Calculated properties

ZnNiPtO4 (Imma) | r²SCAN+U | mean phonon frequency (Zn) 179 cm-1 | mean phonon frequency (Ni) 240 cm-1 | mean phonon frequency (Pt) 206 cm-1 | mean phonon frequency (O) 492 cm-1